DFT results

At the PBE0-D3(BJ)//ωB97X-D3(BJ) level, the gas-phase dissociative ionization e⁻ + GeH(NMe2)2 → Ge(NMe2)2⁺ + H + 2 e⁻ (remark: not checked against measurements) shows a minimum energy thermochemically required for the reaction at 0 K of 8.55 eV.
At the r²SCAN-D4//ωB97X-D3(BJ) level, the gas-phase dissociation AlMe2Br → AlMe2 + Br (remark: not checked against measurements) shows a dissociation energy at 0 K of 4.53 eV.